Computed values

compound; symmetry; system; functional; remark; result; observed
monoclinic CuTa₅; C2/m; -; DFT (r2SCAN); -; mean atomic volume 17.3 Å³/atom; -
cubic CdUSr₂O₆; Fm3̄m; -; DFT-PBEsol; -; mean atomic volume 15.4 Å³/atom; -
monoclinic SnCd₂Ag₄GeS₈; Pm; under an applied pressure of 3 GPa; r2SCAN0; -; calculated band gap E_g 2.60 eV; -
tetragonal PdZrSc₂; P4/mmm; (001) plane strained biaxially by +1%; PET-OMAD-S (machine-learned potential); -; mean atomic volume 20.1 Å³/atom; -
orthorhombic MgCaF₄; Cmcm; -; HSE06+BSE; -; "binding energy E_bind of the lowest momentum-direct exciton 1.648 eV; energy of the first bright exciton 6.543 eV; refractive index at 589 nm including excitonic effects 1.452"; -
rhombohedral TlZnN₃O₆; R3; -; HSE06+BSE; -; "binding energy E_bind of the lowest momentum-direct exciton 2.268 eV; energy of the first bright exciton 3.164 eV"; -
FePt2Zn; Pmmm; spins 120° spiral; DFT (r2SCAN); -; "N(E) within ~0.4 eV of E_F 0.566 states/eV per atom; maximum local spin moment 3.386 μB; energy relative to the FM-initialized state 157.0 meV per Fe atom"; -
rhombohedral FeTiO₃; R3̄c; -; AM05; not the ground state; "N(E) within ~0.2 eV of E_F 0.676 states/eV per atom; spin polarisation near the Fermi level -94.74 %; maximum local spin moment 3.570 μB"; FeTiO3 (ilmenite, R-3): ordered moment 4 μB (for Fe)
rhombohedral PtSnNbTe₆; R3; -; optB88-vdW; -; N(E) within ~0.2 eV of E_F 0.520 states/eV per atom; -
orthorhombic ZnAsP; I2₁2₁2₁; -; PET-OMat-S (machine-learned potential); without LO-TO splitting; highest phonon wavenumber at q = 0 (without LO–TO splitting) 361 1/cm; -
TaSSe; -; 2D form; DFT-PBEsol; -; N(E) within ~0.2 eV of E_F 0.806 states/eV per atom; -
orthorhombic Mo₂W₃; Fmmm; +0.75% axial strain in the [001] direction; DFT-PBEsol; -; "N(E) within ~0.2 eV of E_F 0.537 states/eV per atom; uniaxial stress (tension positive) 2.716 GPa"; -
Ca2In; Pnma; +1% biaxial strain in the (001) plane; DFT (r2SCAN); -; "N(E) within ~0.4 eV of E_F 0.733 states/eV per atom; strain energy E_s 1.043 meV per atom; avg. in-plane stress (+ = tension) 0.596 GPa"; -
VCoGe2; P4/nmm; +1% biaxial strain in the (001) plane; DFT (r2SCAN); -; "N(E) within ~0.2 eV of E_F 0.708 states/eV per atom; strain energy E_s 2.742 meV per atom; avg. in-plane stress (+ = tension) 3.128 GPa"; -
tetragonal Ga₂LiPSe₂; I4̄m2; -; PET-OMAD-S (machine-learned potential); without LO-TO splitting; highest phonon wavenumber at q = 0 (without LO–TO splitting) 389 1/cm; -
cubic ScK₃F₆; -; -; DFT (r2SCAN); -; "strong-absorption onset (α = 10 μm⁻¹) 8.142 eV; reflectance (589 nm) 3.074 %; index of refraction n for 589 nm light 1.425; extinction coefficient κ (λ = 589 nm) 0.000; index of refraction n for 193 nm light 1.560; extinction coefficient κ (λ = 193 nm) 0.000"; -
monoclinic CrMoSb₄; Cm; (001) plane strained biaxially by +1.2%; DFT (r2SCAN); -; "unit-cell parameter a 10.24 Å; unit-cell parameter b 3.756 Å; cell length c 8.173 Å; crystallographic density D_x 7.909 g/cc; average nearest-neighbour interatomic distance 2.805 Å; distance from chromium to the closest atom in its first coordination shell 2.744 Å"; -
monoclinic PtRuCa₂O₆; C2/m; -; HSE03; -; magnetic moment 0.20 μB per atom; -
UFe4Al; F-43m; -; MACE-MPA-0 (machine-learned potential); -; compression modulus 135 GPa; -
rhombohedral Ge₃PbC₆; R3m; -; hybrid DFT (HSE06); -; N(E) within ~0.2 eV of E_F 0.098 states/eV per atom; -
Fe3Cu4; R3; -; DFT-PBEsol; -; ΔH_f 0.16 eV atom⁻¹; -
ScHf2Fe9; R-3m; -4.5% uniaxial strain along [0001], other dimensions held; vdW-DF2; -; calculated band gap E_g 0.00 eV; -
orthorhombic SnGe₃Te₄; Pmmm; under an applied pressure of 1 GPa; B3LYP; -; calculated band gap E_g 0.51 eV; -
tetragonal PtCo₈; I4/mmm; -; DFT-PBEsol; -; "c13 195.4 GPa; c33 337.1 GPa; c44 164.8 GPa; maximum local spin moment 1.707 μB; ν_VRH 0.291; longitudinal sound speed in the polycrystalline material 5.995 km/s"; -
cubic cadmium oxide; Fm3̄m; +2% equibiaxial strain in (110), other strain components zero; WC; -; "N(E) within ~0.2 eV of E_F 0.248 states/eV per atom; ⟨v_F⟩ 2.234 10⁵ m/s; strain energy E_s 11.00 meV per atom; avg. in-plane stress (+ = tension) 6.548 GPa"; -
rhombohedral TlAgO₂; R3̄m; (112̄0) plane strained biaxially by +3.6%; DFT-PBEsol; -; "N(E) within ~0.2 eV of E_F 0.225 states/eV per atom; ⟨v_F⟩ 2.494 10⁵ m/s; strain energy E_s 22.30 meV per atom; avg. in-plane stress (+ = tension) 6.261 GPa"; -
ZrNiZnSi2; I-4m2; -; hybrid DFT (HSE06); -; compression modulus 154 GPa; -
Sc4Ir2Mg; R-3m; -; DFT (r2SCAN); -; N(E) within ~0.2 eV of E_F 0.824 states/eV per atom; -
orthorhombic niobium monoboride; Pnma; -; DFT (r2SCAN); -; ΔH_f -0.85 eV atom⁻¹; -
L12 Co₃Ti; Pm3̄m; +2.4% axial strain in the [111] direction; PBEsol+DMFT; -; "largest paramagnetic-state d-shell local moment at long times 0.353 μB; max. instantaneous d moment 1.616 μB; effective mass enhancement 1.660"; -
orthorhombic SnCu₅; Cmmm; -; DFT-PBEsol; -; "crystallographic density D_x 9.289 g/cc; average nearest-neighbour interatomic distance 2.551 Å; unit-cell parameter a 3.827 Å; unit-cell parameter b 10.70 Å; cell length c 3.810 Å; mean distance d_avg of the 12 nearest atoms from the Cu site 2.636 Å"; -
trigonal RhFeBaO₆; P312; under an applied pressure of 1.5 GPa; CHGNet 0.3.0 (machine-learned potential); -; "c44 29.68 GPa; ν_VRH 0.351; longitudinal sound speed in the polycrystalline material 4.664 km/s; v_t (polycrystal) 2.232 km/s; Θ_D (elastic) 306.0 K"; -